Calculated properties

- Al₂Mg₃Se₆ (R-3m, no. 166), temperature: 300: r2SCAN+rVV10 mean lattice thermal conductivity with one isotope of each element at 300 K by the Boltzmann equation in r2SCAN 5.15 W/(m K), share of the heat-carrying phonons' scattering that is by four-phonon collisions at 300 K by the Boltzmann equation in r2SCAN 7.5 %, free path beyond which half of the heat is carried at 300 K by the Boltzmann equation in r2SCAN 27.3 nm
- Cu₂AgAsS₄ (Pmn2₁, no. 31), temperature: 300: DFT-r2SCAN mean lattice thermal conductivity with one isotope of each element at 300 K by the Boltzmann equation in r2SCAN 1.38 W/(m K), share of the heat-carrying phonons' scattering that is by four-phonon collisions at 300 K by the Boltzmann equation in r2SCAN 19.0 %, free path beyond which half of the heat is carried at 300 K by the Boltzmann equation in r2SCAN 64.4 nm
- Bi10Se3 (R-3m): r2SCAN+rVV10 (remark: without scattering by electrons; metallic, and in good metals electrons carry most of the heat; the lattice part leaves out scattering by electrons, so may be too high) mean lattice thermal conductivity with one isotope of each element at 300 K by the Boltzmann equation in r2SCAN 1.33 W/(m K)
- Tb₂NCl₂ (P-3m1, no. 164): r2SCAN+D4 (remark: without scattering by electrons; metallic, and in good metals electrons carry most of the heat; the lattice part leaves out scattering by electrons, so may be too high) mean lattice thermal conductivity with one isotope of each element at 300 K by the Boltzmann equation in r2SCAN 12.44 W/(m K)